When an O atom (bonded to 3 Ga and 1 Zn; 3.28 Å from the defect) at interstitial H (charge -1; as a hydroxyl; nearest metals In at 2.5 Å, In at 2.7 Å, Ga at 2.9 Å, In at 3.0 Å and Ga at 3.0 Å) in low-density amorphous InGaZnO4 (5.53 g/cm³) is calculated with LAK on r²SCAN geometries (remark: such values missed their lab check; a learned potential made the glass; it may ionize in a larger cell; metals trap two of the electrons, and in HSE06 such forms are almost never as stable as charge +1), the ¹⁷O quadrupole coupling constant (C_Q) is 3.76 MHz.